{"compound": "CoCu5Sn6", "space_group": "#148", "method": "SevenNet-l3i5 (machine-learned potential)", "volume [Å³ per atom]": 19}
{"compound": "AsCd3P", "space_group": "#67", "method": "PBEsol", "volume [Å³ per atom]": 24}
{"compound": "GaNaS2", "space_group": "#122", "method": "PBEsol", "volume [Å³ per atom]": 22}
{"compound": "Ga2InN3", "space_group": "#36", "system": "uniaxial strain ε = -0.5% along [100]", "method": "PET-OMAD-S (machine-learned potential)", "volume [Å³ per atom]": 13}
{"compound": "MoO9W2", "space_group": "#65", "system": "-1% equibiaxial strain in (001)", "method": "MACE-MPA-0 (machine-learned potential)", "volume [Å³ per atom]": 15}
{"compound": "CaMgGe", "space_group": "F-43m", "system": "-1% biaxial strain in the (111) plane", "method": "SevenNet-0 (machine-learned potential)", "volume [Å³ per atom]": 26}
{"compound": "Nb2Si6V", "space_group": "#21", "method": "PBEsol", "volume [Å³ per atom]": 14}
{"compound": "Ga2InSb3", "space_group": "#186", "method": "PET-OMat-S+D3(BJ) (machine-learned potential)", "volume [Å³ per atom]": 31}
{"compound": "MgCu6Zn", "space_group": "P4/mmm", "method": "PBEsol", "volume [Å³ per atom]": 12}
{"compound": "Al10MoNi", "space_group": "#149", "method": "PBE", "volume [Å³ per atom]": 15}
{"compound": "ordered Ga0.4Al0.6P", "space_group": "#160", "method": "BLYP", "volume [Å³ per atom]": 22}
{"compound": "Ni4GeSi3", "space_group": "Amm2", "system": "-0.75% biaxial strain in the (001) plane", "method": "r2SCAN", "volume [Å³ per atom]": 12}